Computed values

DFT-r2SCAN run on Sn3AgK (space group #107) finished: density = 5.81 g/cm³, energy above competing phases = 11 meV/atom, cohesive energy = 2.84 eV/atom, states at Fermi level = 0.35 per eV per atom
DFT-r2SCAN run on CuLa2Si3 (space group #69) finished: density = 5.49 g/cm³, energy above competing phases = -55 meV/atom, cohesive energy = 5.10 eV/atom, states at Fermi level = 0.31 per eV per atom